Simulation summary

At the r2SCAN+D3(BJ) level, Zn3CdTeSSe2 in Amm2 (remark: doubtful: it includes the strain energy of another functional's geometry) shows an energy of mixing from CdZn3S2Se2 and CdZn3Te2Se2 in the Amm2 structure of 56.87 meV/atom.